Simulation summary

La3ScNi4 (space group Pm)
functional: DFT (r2SCAN)
formation energy: -0.28 eV per atom